Computed values

crystal; space group; method; wavenumber of the lowest-lying optical phonon at the Brillouin zone centre (negative if imaginary) [cm-1]
Pb4HgS5; R-3m; DFT-r2SCAN; 26.11
Ca2AuBi; Fm-3m; PET-OMat-S (machine-learned potential); 39.88